Simulation summary

| crystal | space group | system | method | remark | result |
|---|---|---|---|---|---|
| trigonal Si4Ge3Sn | No. 156 | Al substitutional on Si (AlSi) (next to 4 Si), 6.25% Al | DFT (PBEsol) | - | DOS within ~0.4 eV of E_F 0.096 states/eV per atom |
| RhAsI | P3m1 | sheet, 3 layers | r2SCAN meta-GGA | doubtful | workfunction 4.8 eV |
| CsCl-type CsAu | Pm-3m | (110) surface, 15.5 Å film | r²SCAN+D4 | doubtful: it includes the strain energy of another functional's geometry | surface energy per unit area 0.2 J/m² |
| NaCl-type rubidium bromide | - | neutral Rb monovacancy (VRb), 32-atom cell, Br-rich | optB88-vdW | doubtful: it includes the strain energy of another functional's geometry | E_form 1.1 eV |
| orthorhombic Zr2N2O | No. 62 | (001) surface, 8.4 Å film | PET-MAD-S 1.6 (machine-learned potential) | - | surface energy per unit area 2.1 J/m² |
| ThCr2Si2-type BaRh2As2 | No. 139 | (101) surface, 3.8 Å film | DFT (PBEsol) | - | DOS within ~0.2 eV of E_F 1.172 states/eV per atom |
| InBAsBi | R3m | - | PW91 | - | DOS within ~0.4 eV of E_F 0.072 states/eV per atom |
| orthorhombic CoB (cobalt monoboride) | No. 62 | (100) surface, 5.1 Å film | DFT (PBEsol) | - | surface energy per unit area 3.5 J/m² |